Simulation summary

amorphous SiO2 with 4.1 OH per nm², reaction [C2H3O2]* + MoCl5 → Cl* + [C2H3O2]MoCl4 at a full inhibitor layer of acetic acid (bound by AcOH + OH* → C2H3O2* + H2O; 3.4 per nm²), less one molecule per cell,, 1.45 nm² cell; optB88-vdW//r2SCAN+rVV10 (remark: not checked against measurements; an unconfirmed saddle; one patch of a glass that a learned potential made; the slab has a lower form); saddle-point energy relative to the isolated reactants: 0.37 eV; barrier height measured from the adsorbed state: 1.52 eV